| Formula | Case | Method | Remark | (0/-2) charge transition level above the VBM of 4H-SiC [eV] | (0/-2) level below EC of 4H-SiC [eV] | Defect level (0/-2) above EV of a-SiO2 [eV] | Ec − E(0/-2), amorphous SiO2 [eV] |
|---|---|---|---|---|---|---|---|
| interstitial O near the interfaces of SiO2 on 4H-SiC(0001) and (000-1) | 2.2 Å into the 4H-SiC from interface 2, the C face, (000-1), of 4H-SiC against SiO2, bonded to 3 Si at charge +2, bonded to 1 C + 2 Si at charge -2 | HSE06 | one site in one model; involves a charge that breaks a bond of the interface's own; this method missed its lab check | 2.97 | 0.16 | 5.35 | 2.12 |